Computed values

Ba2 Hf3 O8 (space group C2/m), Hf-on-Ba antisite defect / DD-RSH-CAM / (2+/1+) double donor level above the valence band: 5.84 eV / (2+/1+) double donor level below the conduction band: 1.42 eV / (1+/0) donor level above the valence band: 6.06 eV / (1+/0) donor level below the conduction band: 1.20 eV
Fe2 S2 Tl1(150) slab (space group Cmcm), top layer S, then TlFe2 / r2SCAN / surface relaxation Δz of the outer S atoms (relative to the slab center, outward positive): -0.11 Å